First-principles data

Calculations on C on Ge's site at the 90° Shockley partial in Ge [Fd-3m] (Burgers vector 1/6⟨112⟩, line along ⟨110⟩, glide plane (111), core structure: glide set, with the single-period reconstruction, one defect per 16.1 Å of line) with r2SCAN yield a distance from C to its nearest atom (at the core, charge 0) of 2.04 Å, a Löwdin charge of C (at the core, charge 0) of -0.64 e, a distance of its best site from the core's centre (charge 0) of 4.0 Å and an excess Voronoi volume of its best site in the clean core (charge 0) of -6.1 %. With PBEsol, we obtain for interstitial C at the ⟨100⟩ edge dislocation in Ta [Im-3m] (Burgers vector ⟨100⟩, line along ⟨011⟩, glide plane (011), one defect per 9.3 Å of line) a distance from C to its nearest atom (in the bulk) of 2.05 Å and a Löwdin charge of C (in the bulk) of -0.66 e.